## potassium indium neptunium oxide (K₃InNp₂O₉) [#164]
r2SCAN+U results
Np–O nearest-neighbor distance: 2.01 Å
In–O nearest-neighbor distance: 2.17 Å
K–O nearest-neighbor distance: 2.94 Å

## C₃Si₃Ti₂V₄ [#15]
r2SCAN meta-GGA results
V–C nearest-neighbor distance: 2.02 Å
Ti–C nearest-neighbor distance: 2.12 Å
V–Si nearest-neighbor distance: 2.56 Å

## B₃₆CSi₉Y₂ [#8]
r2SCAN meta-GGA results
hole eff. mass (7° from a): 0.69 m_0
b-axis hole effective mass: 0.92 m_0
valence-band hole effective mass at an angle of 7° to the reciprocal axis c*: 1.0 m_0

## strontium gallium germanide (SrGa₂Ge₂) [#62]
r2SCAN meta-GGA results
volume per atom: 23 Å^3/atom

## Ga₅HO₈ [#186]
r2SCAN meta-GGA results
enthalpy of formation: -2.0 eV per atom

## europium cobalt phosphide (Eu₂Co₁₂P₇) [#174]
r2SCAN meta-GGA results
Eu 5d PDOS at EF (states/eV/Eu atom): 0.26
Eu 4f PDOS at EF (states/eV/Eu atom): 1.57
Co 3d PDOS at EF (states/eV/Co atom): 0.30
P 3p PDOS at EF (states/eV/P atom): 0.12

## Fe₂MgMn₂O₁₆P₄ [#6]
HSE06 hybrid DFT results
calculated electronic band gap: 1.5 eV

## Mn-Pt compound MnPt₅ [#189]
r2SCAN meta-GGA results
N(EF): 1.36 per eV per atom

## BrCl₂K₃ [#164]
r2SCAN+rVV10 results
magnitude of the Cl quadrupole coupling constant: 0.602 MHz
highest nuclear quadrupole resonance frequency of chlorine: 0.301 MHz

## lanthanum silver manganese chloride (LaAg₂MnCl₈) [#2]
r2SCAN+U+rVV10 results
Js: 0.16 T

## Na₃OPS₃ [#36]
r2SCAN+SOC results
valence-band spin-splitting energy: 0.00 meV
conduction-band spin splitting: 0.00 meV

## YPt2Zn2 [I4/mmm]
r2SCAN meta-GGA results
worst-axis ρ0λ: 12.6 ×10⁻¹⁶ Ω m²

## ytterbium thallium nitride (Yb₃TlN) [#221]
r2SCAN meta-GGA results
Js: 0.17 T
degree of spin polarisation at the Fermi energy: -85 %

## BrCl₅Cs₂Ir [#107]
r2SCAN+rVV10 results
me*: 15.00 m_0

## rubidium magnesium scandium selenide (RbMgScSe₃) [#11]
HSE06 hybrid DFT results
calculated direct band gap: 2.76 eV
calculated fundamental gap including spin–orbit effects: 2.70 eV

## SrSiO3 [P212121]
r2SCAN meta-GGA results
elastic constant C44: 26.8 GPa
elastic constant C55: 38.8 GPa
elastic constant C66: 43.9 GPa

## Y-Pt-Ga compound Y₃Pt₄Ga₂ [#12]
r2SCAN meta-GGA results
enthalpy of formation: -1.1 eV per atom

## BaCr2P2 [I4/mmm]
r2SCAN meta-GGA results
Ba 5d PDOS at EF (states/eV/Ba atom): 0.16
Cr 3d PDOS at EF (states/eV/Cr atom): 0.85
P 3p PDOS at EF (states/eV/P atom): 0.29

## yttrium rhodium iridium boride (Y₂Rh₄IrB₄) [#69]
r2SCAN meta-GGA results
electron occupation of the 4d subshell per yttrium atom: 1.9
occupied Y 4d band center relative to the Fermi level: -3.32 eV
electron occupation of the 4d subshell per rhodium atom: 8.1
occupied Rh 4d band center relative to the Fermi level: -3.91 eV
electron occupation of the 5d subshell per iridium atom: 7.8
occupied Ir 5d band center relative to the Fermi level: -4.15 eV

## Lu₂MnO₂Se₂ [#115]
HSE06 hybrid DFT results
calculated electronic band gap: 2.8 eV

## thulium sulfide (Tm₂S₃) [#11]
r2SCAN meta-GGA results
enthalpy of formation: -2.4 eV per atom

## Ba₃MnO₂₄Sr₅Ti₇ [#8]
HSE06 hybrid DFT results
magnitude of the largest Mn magnetic moment within atomic spheres: 2.61 μB

## Ba₂C₂F₃GdO₆ [#60]
r2SCAN meta-GGA results
Vzz at the Ba nucleus: -7.62 ×10²¹ V/m²
Ba quadrupolar asymmetry parameter ηQ: 0.57
magnitude of the Ba quadrupole coupling constant: 43.5 MHz
highest nuclear quadrupole resonance frequency of barium: 22.9 MHz
Vzz at the Gd nucleus: 3.15 ×10²¹ V/m²
Gd quadrupolar asymmetry parameter ηQ: 0.54

## barium gadolinium cobalt oxide (Ba₂Gd₂Co₄O₁₁) [#10]
HSE06 hybrid DFT results
remark: In HSE06's run a moment on Co fell from 2.61 to 1.66 μB. In many like cases that we examined, a state that kept its moment lay lower in HSE06, so this gap may be a higher state's, and far off
magnitude of the largest Gd magnetic moment within atomic spheres: 6.93 μB
magnitude of the largest Co magnetic moment within atomic spheres: 2.72 μB
magnitude of the largest O magnetic moment within atomic spheres: 0.14 μB